Simulation summary

Compound  System  Functional  Remark  Excess energy over the bulk monoclinic (P21/c) polymorph and free H2O molecules at 0 K [meV per cation]
free-standing (111) slab of cubic (Fm-3m) HfO2 with 5 cation layers  with 4 H2O taken up on each face per 44 Å² cell  PBEsol on r²SCAN+rVV10 geometries  not checked against measurements; the film left that phase as it relaxed, and what it became depends on the search  38.0
slab model of the tetragonal Hf0.5Zr0.5O2 (001) surface (P42/nmc, free-standing, 8 cation layers)  indexed on a 3.6 × 3.6 × 5.2 Å cell, Hf and Zr in alternate planes, with 2 H2O taken up on each face per 26 Å² cell  one-shot HSE06 on r²SCAN+rVV10 orbitals and geometries  not checked against measurements; it may have no barrier to the lower form; only metastable  150.0